Computed values

Calculations on Mg3Se2Te [P-3m1] with DFT-PBEsol yield a formation energy of -1.09 eV per atom.